Calculated properties

r²SCAN predicts that Mg3RhGa2 in Immm, no. 71 (uniaxial [100] strain of +2%, laterally clamped) has a lowest optical phonon at the zone centre (negative if imaginary) of 84.41 cm⁻¹.
PET-OMat-S (machine-learned potential) predicts that ScPd2Cu in I4/mmm, no. 139 has a lowest optical phonon at the zone centre (negative if imaginary) of 118.7 cm⁻¹.
LDA gives GaAsS4 in I-4, no. 82 (remark: doubtful: it relaxed to a cell whose proportions differ from the given one's by over 8%) a lowest optical phonon at the zone centre (negative if imaginary) of 80.97 cm⁻¹.
PBEsol predicts that YSeO3F in P21/m (+1.5% uniaxial strain along [100], other dimensions held) has a lowest optical phonon at the zone centre (negative if imaginary) of 49.19 cm⁻¹, a mean electronic relative permittivity of 3.013 and a long-wavelength refractive index (mean over directions) of 1.736.
PBEsol predicts that ordered GaP0.25As0.5Sb0.25 in I-4, no. 82 (uniaxially strained by -1% along [110]) has a lowest optical phonon at the zone centre (negative if imaginary) of 69.61 cm⁻¹.
r²SCAN predicts that VCo3Zn2 in P4/mmm, no. 123 has a lowest optical phonon at the zone centre (negative if imaginary) of 136.8 cm⁻¹.
r²SCAN+D3(BJ)-ATM gives Li6AsO5I in F-43m, no. 216 a lowest optical phonon at the zone centre (negative if imaginary) of 111.9 cm⁻¹, a mean electronic relative permittivity of 3.105, a long-wavelength refractive index (mean over directions) of 1.762 and a birefringence (extraordinary less ordinary index) of 0.000.
MACE-MPA-0 (machine-learned potential) gives Tl3H2F in Immm (at 1.5 GPa) a lowest optical phonon at the zone centre (negative if imaginary) of -525.8 cm⁻¹.